First-principles data

Within r2SCAN+rVV10, MnNBr (space group #187) (remark: not the ground state) is found to have a largest spin moment on one atom of 4.423 μB. Cs4RuPtF12 (space group P-3m1) was studied in PW91, where its largest spin moment on one atom equals 1.476 μB.